Simulation summary

Crystal	Symmetry	Functional	Current spin polarization P (majority minus minority) [%]	Smallest unscreened plasma frequency for any polarisation direction [eV]	ω_p (maximum over directions) [eV]	ρ_0λ [10⁻¹⁶ Ω m²]	ρλ figure of merit along the optimum axis [10⁻¹⁶ Ω m²]	Resistivity–mean free path product along the least favorable axis [10⁻¹⁶ Ω m²]
Ni7Si3	C2/m	r2SCAN	0.00	3.15	4.36	12.6	10.3	16.3
CuRh2Ti	P4/mmm	r2SCAN	0.00	3.85	4.09	14.0	13.1	16.2